DFT results

## Co2PdAl4 (#44)
OFR2 results
remark: doubtful: it includes the strain energy of another functional's geometry
formation energy: -0.35 eV per atom

## Cs2TeCl4Br2 (#139)
WC results
remark: doubtful: it includes the strain energy of another functional's geometry
formation energy: -1.34 eV per atom

## TlPbIBr2 (Cmc21)
DFT-r2SCAN results
effective mass of electrons: 0.43 m_e

## ZrIr2Si2 (#139)
DFT-PBEsol results
remark: without LO-TO splitting
highest phonon wavenumber at q = 0 (without LO–TO splitting): 575 cm^-1

## Nb2V2Pt (#8)
DFT (LDA) results
remark: doubtful: it includes the strain energy of another functional's geometry
total energy with respect to the P2/m-ordered phase: -15.65 meV/atom

## BaMg2Cd3 (P4/mmm), on the lattice of BaMg2Au3
r²SCAN+rVV10 results
near-Fermi-level density of states (DOS, window half-width ≈ 0.2 eV): 0.378 states/eV per atom

## Sr2LiO2I (R-3m)
DFT-PBEsol results
min. optical phonon freq. at Γ (imag. as negative): 50.60 cm^-1
average high-frequency dielectric constant: 3.707
orientationally averaged refractive index in the long-wavelength limit: 1.925
optical anisotropy Δn (ne − no): -0.138

## C10H14MgN4O8 (P-1), at 2 GPa
r²SCAN+D3(BJ) results
remark: doubtful
effective mass of electrons: 2.36 m_e

## CoNi2InSb (#156), cell parameters taken from PdNi2InSb
DFT-r2SCAN results
C33: 162.9 GPa
C44: 43.13 GPa
ν (Hill average): 0.306
longitudinal sound speed in the polycrystalline material: 4.314 km s⁻¹
vt (polycrystal): 2.280 km s⁻¹
Debye temperature (elastic): 299.0 K

## InMo (#129)
WC results
remark: doubtful
mean Fermi velocity ⟨vF⟩: 4.930 10⁵ m/s

## CaCoNiSi2 (#131)
DFT (LDA) results
remark: doubtful: it includes the strain energy of another functional's geometry
total energy with respect to the I-4m2-ordered phase: -2.055 meV/atom

## Sc4PtZnAlGa (R3m)
MS-PBEl results
near-Fermi-level density of states (DOS, window half-width ≈ 0.2 eV): 0.495 states/eV per atom

## BaGa2B2O7 (#155)
MACE-MPA-0 (machine-learned potential) results
remark: without LO-TO splitting
highest phonon wavenumber at q = 0 (without LO–TO splitting): 1206 cm^-1

## ZrTi3Bi2P2 (P3m1)
DFT (LDA) results
formation energy: -0.93 eV per atom

## Ce2Cu2O2TeS (#74)
MACE-MPA-0 (machine-learned potential) results
atomic volume: 18.0 Å³/atom

## Hf2GaC (#160), 6 GPa
DFT-PBEsol results
atomic volume: 15.4 Å³/atom